Computed values

| Formula | Space group | experiment | Theory | Modulus of rigidity (G) [GPa] | Modulus of elasticity [GPa] |
|---|---|---|---|---|---|
| Ca2Pd9Hg | P4/mmm | - | r²SCAN | 34 | 92 |
| SrAs | P-62m, No. 189 | - | r²SCAN | 27 | 66 |
| Be4TeO7 | P6_3mc, No. 186 | - | r²SCAN | 124 | 309 |
| NaTl | P4/mmm, No. 123 | - | r²SCAN | 6 | 16 |
| Ir6ZnGa5 | Immm, No. 71 | - | r²SCAN | 95 | 254 |
| TiV2O6 | Cm | - | r2SCAN+U | 79 | 202 |
| NaSrSnSe | F-43m, No. 216 | - | r²SCAN | 10 | 27 |
| NiPt2Te3 | C2/m, No. 12 | - | r²SCAN | 17 | 45 |
| Ta3Si4N9 | P-6m2 | - | r²SCAN | 84 | 201 |
| Si | P-31m, No. 162 | Si (Fd-3m): shear modulus 65 GPa (single crystal, approximate); Si (phase not stated): Young's modulus 165 GPa (melt-infiltrated phase in SiC/SiC composite matrix, nanoindentation) | r²SCAN | 50 | 125 |
| InAlGe2Se2 | R3m, No. 160 | - | r2SCAN+rVV10 | 22 | 55 |
| Ca3AuSi4 | P-6, No. 174 | - | r²SCAN | 35 | 87 |
| InAlAs2 | Pna2_1, No. 33 | - | r²SCAN | 36 | 91 |
| Sr2SnSe5 | P21212 | - | r2SCAN+rVV10 | 25 | 61 |
| α-ScO(OH) | Pnma, No. 62 | - | r2SCAN+rVV10 | 61 | 155 |
| Pt2Zn | P2/m, No. 10 | - | r²SCAN | 68 | 184 |
| α-LiAlO2 | R-3m, No. 166 | - | r²SCAN | 118 | 284 |
| KBa3Cu8S8 | C2/m, No. 12 | - | r²SCAN | 28 | 73 |
| SnAsBr | I4_1/a, No. 88 | - | r2SCAN+rVV10 | 8 | 20 |
| ilmenite-type MnVO3 | P-1, No. 2 | - | r²SCAN | 68 | 181 |
| K2MgSiTe4 | I-42m | - | r²SCAN | 12 | 29 |
| CuNi2Se6 | Pnnm, No. 58 | - | r²SCAN | 40 | 102 |
| Al4Zr3Ta3N12 | R-3m, No. 166 | - | r²SCAN | 103 | 266 |
| BeGeB2N4 | I-4, No. 82 | - | r²SCAN | 241 | 567 |